First-principles data

SnMn$_3$ in Pm-3m, No. 221 by r2SCAN meta-GGA -> net magnetic moment μ 1.06 Bohr magnetons per atom
RaPoF6 in R-3m by r2SCAN meta-GGA -> net magnetic moment μ 0.00 Bohr magnetons per atom
TlSiI$_3$ in Pna2$_1$, No. 33 by r2SCAN+rVV10 -> net magnetic moment μ 0.00 Bohr magnetons per atom
Y$_2$Na$_2$PoSe$_3$ in R3m, No. 160 by r2SCAN+rVV10 -> net magnetic moment μ 0.00 Bohr magnetons per atom
FeCdO$_3$ in P-1, No. 2 by r2SCAN+U -> net magnetic moment μ 0.00 Bohr magnetons per atom
Be$_{16}$Sc$_6$Si$_7$ in P-6, No. 174 by r2SCAN meta-GGA -> net magnetic moment μ 0.00 Bohr magnetons per atom
Cs2CdGe in P63/mmc by r2SCAN meta-GGA -> net magnetic moment μ 0.00 Bohr magnetons per atom
Cr$_4$FeCsSe$_8$ in C2/m, No. 12 by r2SCAN meta-GGA (remark: the magnetic order is undecided) -> net magnetic moment μ 0.00 Bohr magnetons per atom
Fe$_5$LiO$_8$ in P1, No. 1 by r2SCAN meta-GGA -> net magnetic moment μ 0.00 Bohr magnetons per atom; vs measured: Li0.5Fe2.5O4 (alloy, spinel): saturation moment per atom = 0.371 μB
VHfF$_8$ in Cccm, No. 66 by r2SCAN+rVV10 (remark: the magnetic order is undecided) -> net magnetic moment μ 0.10 Bohr magnetons per atom
MnCuAgLiO$_4$ in Pm, No. 6 by r2SCAN+U (remark: the magnetic order is undecided) -> net magnetic moment μ 0.25 Bohr magnetons per atom
CsCl-type CoFe by DFT (PBE) -> net magnetic moment μ 2.27 Bohr magnetons per atom; vs measured: saturation moment per atom = 2.42 μB (ordered alloy)
LiNa$_4$F$_5$ in R-3m, No. 166 by DFT (PBE) -> net magnetic moment μ 0.00 Bohr magnetons per atom
LiMnGaF7 in P-1 by r2SCAN+U -> net magnetic moment μ 0.00 Bohr magnetons per atom
ZnAl2S4 in Fd-3m by HSEsol -> net magnetic moment μ 0.00 Bohr magnetons per atom
Sn$_3$In$_2$NbTh$_3$ in Cmcm, No. 63 by r2SCAN meta-GGA -> net magnetic moment μ 0.00 Bohr magnetons per atom
NiRbF$_4$ in P4/mbm, No. 127 by r2SCAN+U -> net magnetic moment μ 0.00 Bohr magnetons per atom
ZnCo$_2$Y$_2$Si$_3$ in Amm2, No. 38 by r2SCAN meta-GGA -> net magnetic moment μ 0.00 Bohr magnetons per atom
CaPb2Br2F4 in P4mm by r2SCAN+rVV10 -> net magnetic moment μ 0.00 Bohr magnetons per atom
Cu2CoO4 in P-1 by r2SCANh -> net magnetic moment μ 0.14 Bohr magnetons per atom
Be$_3$LiNa$_2$As$_3$ in P-6m2, No. 187 by r2SCAN+rVV10 -> net magnetic moment μ 0.00 Bohr magnetons per atom
LiNi3O4 in Immm by r2SCAN meta-GGA -> net magnetic moment μ 0.12 Bohr magnetons per atom
ZnBaSiS$_4$ in I222, No. 23 by r2SCAN+rVV10 -> net magnetic moment μ 0.00 Bohr magnetons per atom
KLuTa2O7 in I-4m2 by HSE06 hybrid DFT -> net magnetic moment μ 0.00 Bohr magnetons per atom